Calculated properties

Crystal  Symmetry  Theory  Remark  Heat of formation [eV/atom]
Zn2SnTe2Se2  #3  r2SCAN+D3(BJ)-ATM  -  -0.48
NiAu2  I4/mmm  RPA@r2SCAN  -  0.06
Ca3Ga2Sb4  #15  r2SCAN+SOC  -  -0.78
LuMnNO  #123  hybrid DFT (HSE06)  not the ground state  -1.91
LaYGa2Ge2  #164  PET-OMat-S (machine-learned potential)  doubtful: this method may have relaxed the cell to another structure than the given one  -0.70
NbAu  #129  optB88-vdW  -  -0.13
CaB2C2  Pnnm  OFR2  -  -0.29
Pb3MgPtTe5  R3m  r2SCAN+SOC  -  -0.39
Ba4Sn3O10  #139  SOGGA  -  -2.38
B2 VRu  Pm-3m  DFT (PBEsol)  -  -0.22
RaNaSF  #129  DFT (r2SCAN)  -  -2.58
HfPtNiIn  #216  hybrid DFT (HSE06)  -  -0.74